First-principles data

HSE06 hybrid DFT predicts that Zn2Mg2Si4P3N5 in #1 has a calculated smallest direct gap of 2.817 eV.